Simulation summary

Q: What does LDA give for Ti8PdAuZn2 (#139) (remark: doubtful: it includes the strain energy of another functional's geometry)?
A: The formation energy from the elements is -0.28 eV/atom.

Task: estimate the AM05 result for ZrTaCSn (P3m1) (remark: doubtful: it includes the strain energy of another functional's geometry).
Answer: formation energy from the elements -0.66 eV/atom

Task: estimate the HSE06 result for HfMoSe3Te (#156) (remark: doubtful: it includes the strain energy of another functional's geometry).
Answer: formation energy from the elements -0.81 eV/atom

Task: estimate the r²SCAN result for VSiP (#129).
Answer: formation energy from the elements -0.53 eV/atom

Task: estimate the GGA-PBEsol result for ZrAu2Al (#225).
Answer: formation energy from the elements -0.60 eV/atom

Q: What does vdW-DF3-opt2 give for Pd2AuIn4 (#12)?
A: The formation energy from the elements is -0.33 eV/atom.

Task: estimate the GGA-PBEsol result for ordered Zr0.5Hf0.5O2 (#166).
Answer: formation energy from the elements -3.51 eV/atom

Q: What does OFR2 give for HfNb5WN7 (#107) (remark: doubtful: it includes the strain energy of another functional's geometry)?
A: The formation energy from the elements is -1.19 eV/atom.

Q: What does r²SCAN give for Ag5In4 (I4/mmm) (remark: doubtful: it includes the strain energy of another functional's geometry)?
A: The formation energy from the elements is 0.02 eV/atom.

Q: What does GGA-PBEsol give for SrMg2Ag2 (#139)?
A: The formation energy from the elements is -0.23 eV/atom.

Task: estimate the WC result for PtIrNi2Al4 (#25) (remark: doubtful: it includes the strain energy of another functional's geometry).
Answer: formation energy from the elements -0.78 eV/atom

Q: What does MS1 give for TaWMo2S8 (Cm) (remark: doubtful: it includes the strain energy of another functional's geometry)?
A: The formation energy from the elements is -0.84 eV/atom.

Task: estimate the GGA-PBEsol result for GeSb2S4 (#119).
Answer: formation energy from the elements -0.21 eV/atom

Task: estimate the r2SCAN+rVV10 result for NiMnO2F2 (Cmmm) (remark: not the ground state).
Answer: formation energy from the elements -1.97 eV/atom

Q: What does mBEEF give for AgIn3Sb3 (I4mm) (remark: doubtful: it includes the strain energy of another functional's geometry)?
A: The formation energy from the elements is 0.13 eV/atom.

Q: What does SCAN give for ordered Cs1.5Na1.5P (#156) (remark: doubtful: it includes the strain energy of another functional's geometry)?
A: The formation energy from the elements is -0.34 eV/atom.

Task: estimate the r²SCAN result for SrCaPtCuAl4 (#1).
Answer: formation energy from the elements -0.61 eV/atom

Task: estimate the r²SCAN result for AuAlTi2O6 (#123).
Answer: formation energy from the elements -2.02 eV/atom

Q: What does LDA give for InGa2 (I4/mmm)?
A: The formation energy from the elements is 0.06 eV/atom.

Q: What does r²SCAN give for HfNi4Hg (#216)?
A: The formation energy from the elements is -0.30 eV/atom.

Task: estimate the PET-MAD-S 1.6 (machine-learned potential) result for ZnSiSe (P3m1).
Answer: formation energy from the elements 0.09 eV/atom

Q: What does r2SCAN+D3(BJ) give for ordered HfPtS3Te0.5Se0.5 (#1)?
A: The formation energy from the elements is -1.06 eV/atom.

Task: estimate the r²SCAN result for LaPtSbO6 (#149).
Answer: formation energy from the elements -2.02 eV/atom

Task: estimate the MACE-MPA-0 (machine-learned potential) result for ordered Mg0.25Cd0.75Se0.5Te0.5 (#65).
Answer: formation energy from the elements -0.51 eV/atom

Q: What does r²SCAN give for Y3Au2Cu3 (#189)?
A: The formation energy from the elements is -0.48 eV/atom.

Q: What does r²SCAN give for ordered MnPt5As0.5P0.5 (#139) (spins ferromagnetic)?
A: The formation energy from the elements is -0.49 eV/atom.

Q: What does RPA@r2SCAN give for CuSiAsS (#160)?
A: The formation energy from the elements is -0.40 eV/atom.

Q: What does WC give for V2MnRu3 (#123) (remark: not the ground state)?
A: The formation energy from the elements is -0.14 eV/atom.

Task: estimate the HSE06 result for Sr2AsBr (#166).
Answer: formation energy from the elements -1.77 eV/atom

Task: estimate the HSE06 result for Sc3Hf2TaRu6 (#65).
Answer: formation energy from the elements -0.91 eV/atom

Q: What does r2SCAN+SOC give for Nb4InSnC2 (P-6m2)?
A: The formation energy from the elements is -0.53 eV/atom.

Task: estimate the GGA-PBEsol result for Ga3NSb2 (#156).
Answer: formation energy from the elements 0.16 eV/atom